Computed values

1. m-ZrO2, vacancy–Ga defect pair (v_O–Ga_Zr), charge -2, spin 1/2, on the O site with 3 Zr at a mean 2.09 Å, about C1 symmetry, nucleus: O with 4 Zr at 2.15 to 2.27 Å, 3.98 Å from the atom with the most spin: DD-PBE0 on HSE06 geometries ¹⁷O isotropic hyperfine coupling constant -1.84 MHz, ¹⁷O dipolar hyperfine coupling T (A∥ = a_iso + 2T) -2.57 MHz, ¹⁷O quadrupole coupling constant -0.60 MHz, local spin population from Voronoi analysis 0.032 electrons
2. corundum (Al2O3), Mg–Mg defect pair (Mg_Al–Mg_Al), charge +1, spin 3/2, about C1 symmetry, nucleus: O with 3 Al at 1.86 to 2.19 Å and 1 Mg at 1.97 Å, 2.95 Å from the atom with the most spin: PBEsol on HSE06 geometries (remark: the ground state is unsure) ¹⁷O isotropic hyperfine coupling constant -5.42 MHz, ¹⁷O dipolar hyperfine coupling T (A∥ = a_iso + 2T) -21.2 MHz, ¹⁷O quadrupole coupling constant -6.52 MHz, local spin population from Voronoi analysis 0.423 electrons
3. HfZrO4 in Pc, F–C defect pair (F_O–C_O), polar orthorhombic phase, Hf and Zr in alternate (001) planes, charge 0, spin 1/2, on the O site with 1 Hf and 2 Zr at a mean 2.11 Å and the O site with 2 Hf and 2 Zr at a mean 2.19 Å, about C1 symmetry, nucleus: O with 2 Zr at 2.13 to 2.25 Å and 2 Hf at 2.15 to 2.25 Å, 2.55 Å from the atom with the most spin: DD-PBE0 on HSE06 geometries (remark: this charge is never the stable one) ¹⁷O isotropic hyperfine coupling constant -28.6 MHz, ¹⁷O dipolar hyperfine coupling T (A∥ = a_iso + 2T) -9.23 MHz, ¹⁷O quadrupole coupling constant -1.18 MHz, local spin population from Voronoi analysis 0.060 electrons
4. m-HfO2, Lu replacing Hf, charge +1, spin 1, about C1 symmetry, nucleus: O with 2 Hf at 2.14 to 2.17 Å and 1 Lu at 2.35 Å, with the most spin: HSE06 (remark: a lower, rearranged state exists) ¹⁷O isotropic hyperfine coupling constant -22.1 MHz, ¹⁷O dipolar hyperfine coupling T (A∥ = a_iso + 2T) -60.2 MHz, ¹⁷O quadrupole coupling constant -14.5 MHz, η_EFG 0.27, local spin population from Voronoi analysis 0.812 electrons, s-projected spin magnetization within the atom's PAW sphere 0.011 electrons
5. MgO in Fm-3m, Tc on Mg's site, charge +1, spin 1, about D4h symmetry, nucleus: O with 1 Tc at 2.12 Å and 5 Mg at 2.12 Å, 2.12 Å from the atom with the most spin, mean of 4 alike: PBEsol on HSE06 geometries ¹⁷O isotropic hyperfine coupling constant 0.04 MHz, ¹⁷O dipolar hyperfine coupling T (A∥ = a_iso + 2T) -3.48 MHz, ¹⁷O quadrupole coupling constant -2.87 MHz, local spin population from Voronoi analysis 0.042 electrons
6. beta-Ga2O3 in C2/m, Zn–Zn defect pair (Zn_Ga–Zn_Ga), charge -1, spin 1/2, on the Ga site with 4 O at a mean 1.84 Å and the Ga site with 4 O at a mean 1.84 Å, about Cs symmetry, nucleus: O with 1 Ga at 1.97 Å and 2 Zn at 1.99 Å, with the most spin: HSE06 ¹⁷O isotropic hyperfine coupling constant -62.6 MHz, ¹⁷O dipolar hyperfine coupling T (A∥ = a_iso + 2T) -127 MHz, ¹⁷O quadrupole coupling constant -12.6 MHz, η_EFG 0.28, local spin population from Voronoi analysis 0.835 electrons, s-projected spin magnetization within the atom's PAW sphere 0.014 electrons
7. zircon-type HfSiO4, Sc replacing Hf, charge +1, spin 1, about C1 symmetry, nucleus: O with 1 Si at 1.67 Å, 1 Hf at 2.15 Å and 1 Sc at 2.77 Å, 2.87 Å from the atom with the most spin: r2SCAN on HSE06 geometries (remark: a lower, rearranged state exists; in a test radical the isotropic part was over 25% off the all-electron value) ¹⁷O isotropic hyperfine coupling constant -38.2 MHz, ¹⁷O dipolar hyperfine coupling T (A∥ = a_iso + 2T) -42.5 MHz